Simulation summary

With r²SCAN+rVV10, we obtain for a substrate-free HfO<sub>2</sub> film 6 cation layers thick, cut parallel to the (-111) plane of the monoclinic P21/c crystal (bare, doped with 1 La for Hf and 1 F for O per 44 Å² cell, dopants in the middle layers) (remark: not checked against measurements) a shortest La–F distance of 2.41 Å and an average change in the vectors between bonded atoms far from any dopant of 0.03 Å.